{"formula": "Rh1 Te1 Zn1", "sg": "No. 216", "xc": "hybrid DFT (HSE06)", "DOS within ~0.2 eV of E_F [states/eV per atom]": 0.373, "avg. Fermi velocity v_F [10⁵ m/s]": 8.125}
{"formula": "Pt (platinum)", "sg": "No. 166", "xc": "EAM (force field)", "elastic constant C44 [GPa]": 44.32, "Poisson's ratio (Hill)": 0.397, "longitudinal wave speed c_L in a polycrystal [km s⁻¹]": 4.032, "speed of sound (shear waves, polycrystal) [km s⁻¹]": 1.664, "elastic Debye temperature θ_D [K]": 226.3, "expt.": "Pt (Fm-3m): Debye temperature = 226 K (from elastic constants, from elastic moduli); Pt (phase not stated): Poisson's ratio = 0.39 (polycrystal, annealed, 99.99% pure), longitudinal speed of sound = 3.96 km/s (293 K, isotropic solid), transverse speed of sound = 1670 m/s, or 1.67 km/s (from measured elastic properties)"}
{"formula": "C22H10Cl4N2", "sg": "No. 2", "xc": "PBEsol+D3(BJ)", "CBM effective mass [m_e]": 2.56}
{"formula": "CrHf2NbN4", "sg": "I-4m2", "xc": "PET-OMat-S (machine-learned potential)", "elastic constant C44 [GPa]": 64.61, "Poisson's ratio (Hill)": 0.315, "longitudinal wave speed c_L in a polycrystal [km s⁻¹]": 6.034, "speed of sound (shear waves, polycrystal) [km s⁻¹]": 3.133, "elastic Debye temperature θ_D [K]": 470.0}
{"formula": "C5 Si2 Ti2 V1", "sg": "No. 156", "case": "on the lattice of NbTi2Si2C5", "xc": "DFT (r2SCAN)", "DOS within ~0.2 eV of E_F [states/eV per atom]": 0.383, "spin polarization near E_F [%]": 59.42, "G_H [GPa]": 73.92, "E_VRH [GPa]": 191.4, "elastic constant C11 [GPa]": 294.8, "elastic constant C12 [GPa]": 95.59}
{"formula": "Al1 O4 W1", "sg": "No. 65", "case": "-0.75% uniaxial strain along [010]", "xc": "DFT (r2SCAN)", "computed energy band gap [eV]": 0.0}
{"formula": "Ge1 Rb2 Sb2", "sg": "No. 72", "xc": "SevenNet-0+D3(BJ) (machine-learned potential)", "lowest optical phonon frequency at Γ (imaginary shown as negative) [cm^-1]": 37.87}
{"formula": "C22H12N2O2S", "sg": "No. 2", "case": "at 2 GPa", "xc": "DFT (LDA)", "remark": "doubtful", "CBM effective mass [m_e]": 3.84}
{"formula": "Sc2Zn", "sg": "I4/mmm", "xc": "vdW-DF3-opt2", "remark": "doubtful: it includes the strain energy of another functional's geometry", "formation energy [eV atom⁻¹]": -0.2}
{"formula": "Pb3CdS4", "sg": "Amm2", "xc": "r2SCAN+rVV10", "formation energy [eV atom⁻¹]": -0.7}
{"formula": "Cu2 Mn1 Ni8", "sg": "No. 12", "xc": "DFT-PBEsol", "formation energy [eV atom⁻¹]": 0.0}
{"formula": "Al2 C2 Ta1", "sg": "No. 71", "xc": "DFT-PBEsol", "elastic Debye temperature θ_D [K]": 483.2}
{"formula": "ordered Sc0.5Ga0.5N", "sg": "No. 164", "case": "on the lattice of InGaN2", "xc": "DFT (r2SCAN)", "photon energy at which the absorption coefficient reaches 10 μm⁻¹ [eV]": 2.383, "reflectance at 589 nm [%]": 29.37, "real refractive index (589 nm)": 3.343, "absorption index k at 589 nm": 0.266, "real refractive index (193 nm)": 2.600, "absorption index k at 193 nm": 2.019}
{"formula": "As5 Ce1", "sg": "No. 11", "case": "at 4.5 GPa", "xc": "HISS", "DOS within ~0.4 eV of E_F [states/eV per atom]": 0.151, "largest atomic spin magnetic moment [Bohr magnetons]": 0.974}
{"formula": "Ir2 W3 Zr3", "sg": "No. 25", "xc": "PET-MAD-S 1.6 (machine-learned potential)", "remark": "without LO-TO splitting", "highest optical phonon frequency at Γ [cm^-1]": 296}
{"formula": "Al4 As1 Ga3 P6", "sg": "No. 160", "case": "+2.4% biaxial strain in the (0001) plane", "xc": "GW (G₀W₀@r2SCAN)", "computed energy band gap [eV]": 2.0}
{"formula": "Hg1 Pb1 S3 Se1 Zn2", "sg": "No. 8", "xc": "DFT (r2SCAN)", "harmonic average of the effective mass of holes over crystal directions [m_e]": 0.522}
{"formula": "In1 N8 Sc1 Y6", "sg": "No. 10", "xc": "DFT (r2SCAN)", "crystallographic density D_x [g/cm³]": 5.964, "avg. NN distance r_NN [Å]": 2.391, "cell length a [Å]": 5.928, "unit cell dimension b [Å]": 3.416, "lattice constant c [Å]": 11.24, "angle between the a and c axes of the conventional cell [degrees]": 99.86}
{"formula": "Ag2 Ca1 S4 Si1", "sg": "No. 31", "xc": "PBE0", "computed direct gap E_g,dir [eV]": 3.949}
{"formula": "Ag1 Au1 Nb16", "sg": "No. 12", "xc": "DFT (r2SCAN)", "crystallographic density D_x [g/cm³]": 9.201, "avg. NN distance r_NN [Å]": 2.831, "cell length a [Å]": 10.31, "unit cell dimension b [Å]": 9.768, "lattice constant c [Å]": 6.794, "angle between the a and c axes of the conventional cell [degrees]": 109.2}
{"formula": "Cd1 Pb3 Se4", "sg": "No. 139", "xc": "M06-SX", "computed direct gap E_g,dir [eV]": 0.797}
{"formula": "Al2 Ca3 Ga4", "sg": "No. 12", "xc": "MS-PBEl", "formation energy [eV atom⁻¹]": -0.4}
{"formula": "In2 Pb2 Po2 S3", "sg": "No. 164", "case": "+2.4% biaxial strain in the (0001) plane", "xc": "hybrid DFT (HSE06)", "computed direct gap E_g,dir [eV]": 0.425}
{"formula": "Ir6 Mn1 Mo1", "sg": "No. 187", "xc": "MACE-MPA-0 (machine-learned potential)", "remark": "not the ground state; without LO-TO splitting", "highest optical phonon frequency at Γ [cm^-1]": 199}